Computed values

rev-vdW-DF2 run on Ru(cyclo[CH2CHCHCHCHCH]) adsorbed on Ru/Si-terminated CsCl-type RuSi(110) (remark: this method missed its lab check) finished: formation energy E_f with respect to solid ruthenium and gaseous CH4 and H2 = 6.16 eV
optB88-vdW//rev-vdW-DF2 run on Al(CH3CH(CH2)CH3) adsorbed on Al/Ni-terminated NiAl(110) (remark: the same calculation in rev-vdW-DF2 missed its lab check) finished: formation energy E_f with respect to solid aluminum and gaseous CH4 and H2 = 1.37 eV
HSE06 run on O vacancy in a-InGaZnO4, 4-site average, 3 In + 1 Zn around O, EF = E_CBM, chemical potential from ½O2 (remark: a learned potential made the glass; not checked against measurements) finished: E_form, charge state +2 = 3.41 eV
r2SCAN run on Mo atom adsorbed on the (110) surface of bcc Mo, unreconstructed surface (remark: not checked against measurements) finished: bulk-referenced formation energy = 1.19 eV
rev-vdW-DF2 run on surface-bound Mo(NH2)(CO)5 on (001)-oriented, Mo/N-terminated beta-phase Mo2N (remark: this method missed its lab check) finished: E_form (ref. Mo(s), CH4(g), H2O(g), NH3(g), H2(g)) = 5.95 eV
r²SCAN+rVV10//rev-vdW-DF2 run on CH2NCH* on Ni/Si-terminated NiSi(111) (remark: the same calculation in rev-vdW-DF2 missed its lab check) finished: ΔEf (vs. CH4(g), NH3(g), H2(g)) = 2.09 eV
HSE06 (relaxed in HSE06) run on N on O's site in amorphous In-Ga oxide (In:Ga = 1:5), at an O site originally bonded to Ga at 1.89 Å, Ga at 1.93 Å, Ga at 2.06 Å, Ga at 2.28 Å, Fermi level at the conduction band minimum, against ½N2 and ½O2 (remark: a learned potential made the glass; not checked against measurements, and a related check on crystals missed; one site in one model) finished: E_form, charge state 0 = 5.05 eV, E_form, charge state -1 = 3.63 eV
HSE06 (relaxed in HSE06) run on a-In-Ga-Zn-O (In:Ga:Zn = 1:1:2) containing an F_i defect, site of a threefold-coordinated fluoride anion at charge -1, F bound to Zn at 2.27 Å and In at 2.29 and 2.31 Å, EF at the bottom of the conduction band, with respect to ½F2 (remark: a learned potential made the glass; not checked against measurements; one site in one model) finished: E_form, charge state -1 = -3.19 eV
r²SCAN+rVV10//rev-vdW-DF2 run on CH2CH on Ru(10-11) (remark: the same calculation in rev-vdW-DF2 missed its lab check) finished: ΔE_form (ref. CH4(g) and H2(g)) = 1.17 eV
r²SCAN+rVV10//rev-vdW-DF2 run on atomic boron adsorbed on Si-terminated NiSi2(111) (remark: the same calculation in rev-vdW-DF2 missed its lab check) finished: ΔE_form (ref. BH3(g) and H2(g)) = 0.76 eV
r2SCAN run on Cl occupying the oxygen site in amorphous 10:1:1 In-Ga-Zn oxide, at an O site with original In–O bond lengths of 2.01, 2.12 and 2.14 Å, EF at the CBM, referenced to ½Cl2 and ½O2 (remark: a learned potential made the glass; not checked against measurements; one site in one model) finished: E_form, charge state +1 = 0.93 eV
RPBE//rev-vdW-DF2 run on CoF on Co(0001) (remark: the same calculation in rev-vdW-DF2 missed its lab check) finished: formation energy E_f with respect to solid cobalt and gaseous HF and H2 = 0.18 eV
r2SCAN run on interstitial H near the interface of SiO2 on Si0.5Ge0.5(001) strained to Si, 1.8 Å into the amorphous SiO2 from interface 1, bonded to 1 Si at charge +1, bonded to 1 Si at charge -1, Fermi level at the VBM of Si0.5Ge0.5, against H2 molecules (remark: one site in one model; not checked against measurements) finished: E_form(q = +1) = 0.76 eV, E_form(q = 0) = 0.39 eV, E_form(q = -1) = 0.51 eV
optB88-vdW//rev-vdW-DF2 run on atomic H on Cl-precovered Rh(111) (4.0 Cl/nm²), slab cell with a surface area of 1.01 nm² (remark: the same calculation in rev-vdW-DF2 missed its lab check on clean surfaces) finished: energy of formation from H2(g) = -0.26 eV, change in E_ads with respect to the pristine surface (positive = less strongly bound) = 0.20 eV
HISS run on vacant N site near the junction of Si3N4 with the (001) surface of Si, 0.2 Å from interface 2 on the amorphous Si3N4 side, bonded to 3 Si atoms, EF at the valence-band top of Si, relative to molecular N2 (remark: one site in one model; not checked against measurements) finished: E_form(q = +3) = 1.80 eV, E_form(q = +2) = 1.94 eV, E_form(q = 0) = 2.99 eV, E_form(q = -1) = 3.96 eV
rev-vdW-DF2 run on HfCl2 adsorbed on Si-terminated HfSi(210) (axes b < c < a) (remark: this method missed its lab check) finished: formation energy E_f with respect to solid hafnium and gaseous HCl and H2 = -4.09 eV
r2SCAN run on Cl on O's site in amorphous Ga-Zn oxide (Ga:Zn = 1:5), at an O site originally bonded to Ga at 1.80 Å, Ga at 1.82 Å, Zn at 1.96 Å, Fermi level at the conduction band minimum, against ½Cl2 and ½O2 (remark: a learned potential made the glass; not checked against measurements; one site in one model; the ion has left its site, so it's more like an interstitial near a neutral vacancy; includes a lasting rearrangement of the glass) finished: E_form, charge state -1 = 2.76 eV
RPBE//rev-vdW-DF2 run on TiBr2 adsorbed on C49 TiSi2(021) with Si termination (a < c < b setting) (remark: the same calculation in rev-vdW-DF2 missed its lab check) finished: formation energy E_f with respect to solid titanium and gaseous HBr and H2 = -3.22 eV
HSE06 run on peroxide O-O bond arising from self-trapping of holes (net charge +2) in the amorphous In2O3 network, residing within a few Å of oxygen at the upper edge of the valence band, initially bound to indium at 2.05, 2.07 and 2.08 Å, EF at the bottom of the conduction band, relative to the film without defects (remark: a learned potential made the glass; not checked against measurements, and a related check on crystals missed; one site in one model; includes a lasting rearrangement of the glass) finished: E_form, charge state +2 = 2.18 eV
HISS run on interstitial fluorine in amorphous gallium zinc oxide (Ga:Zn = 1:1), fluoride site at q = -1, bond lengths F–Ga 1.87 Å and F–Zn 2.15 Å, EF at the CBM, referenced to ½F2 (remark: a learned potential made the glass; not checked against measurements; one site in one model) finished: E_form, charge state -1 = -4.64 eV
HISS run on interstitial O in amorphous In-Zn oxide (In:Zn = 1:3), at a site where it rests at charge 0 as a peroxide ion, with O bonded to Zn at 1.98 Å, In at 2.18 Å, and O bonded to Zn at 1.94 Å, Zn at 2.08 Å, In at 2.27 Å, Fermi level at the conduction band minimum, against ½O2 (remark: a learned potential made the glass; not checked against measurements, and a related check on crystals missed; a single hole may be bound too weakly; one site in one model) finished: E_form, charge state -1 = 0.22 eV
r²SCAN+rVV10//rev-vdW-DF2 run on Co(CH2CHCH)(CO)3 adsorbed on Co/Si-terminated CoSi(100) precovered with 3.8 CO per nm², 1.56 nm² cell (remark: the same calculation in rev-vdW-DF2 missed its lab check on clean surfaces; the slab's lower magnetic state isn't used) finished: ΔE_form (ref. Co(s), CH4(g), H2O(g), H2(g)) = 7.98 eV, change in E_ads with respect to the pristine surface (positive = less strongly bound) = -0.07 eV
r²SCAN+rVV10//rev-vdW-DF2 run on SiH2I adsorbed on the silicon-terminated (112) face of tetragonal MoSi2 already carrying 16.9 silicon adatoms per square nanometer, slab cell with a surface area of 1.24 nm² (remark: the same calculation in rev-vdW-DF2 missed its lab check on clean surfaces; the surface itself rearranges; the layer rearranges into a lower form than its reference; the layer has a lower arrangement that the search missed) finished: ΔEf (vs. SiH4(g), HI(g), H2(g)) = -1.92 eV, change in E_ads with respect to the pristine surface (positive = less strongly bound) = -0.09 eV
optB88-vdW//rev-vdW-DF2 run on Al(CH3)3I adsorbed on the Al-terminated Al3Ta(110) surface (remark: the same calculation in rev-vdW-DF2 missed its lab check) finished: ΔE_form (ref. Al(s), CH4(g), HI(g), H2(g)) = -0.77 eV